Computed values

Si(111) capped by a monolayer of H, one on each topmost Si, etch step (*Si)GeBr3 + H(g) → *Si• + GeHBr3(g) (H• breaking the last Ge-Si back bond, from the Ge side), periodic surface cell, 1.15 nm² in area by RPBE//r2SCAN+rVV10 (remark: not checked against measurements) -> adsorption energy before reaction (negative if bound) 0.07 eV, reaction energy (from the separated reactants to the separated products) -1.30 eV
amorphous SiO2 with 4.1 Si-CH3 per nm², etch step (*O)2Si(CH3)2 + HF(g) → (*O)2SiF(CH3) + CH4(g) (HF replacing CH3), at the Si that starts bonded to O at 1.64, O at 1.65, C at 1.84 and C at 1.85 Å, whose 1.84 Å bond breaks, 1.45 nm² cell by HSE06-D3(BJ)//r2SCAN+rVV10 with a CCSD(T) cluster correction (remark: not checked against measurements; one patch of a glass that a learned potential made; one site of one small amorphous model) -> adsorption energy before reaction (negative if bound) -0.34 eV